1. Ga<sub>2</sub>AlAg<sub>3</sub>O<sub>6</sub> (space group C2/m), +1% [001] uniaxial strain: GGA-PBEsol volume 11.6 Å³ per atom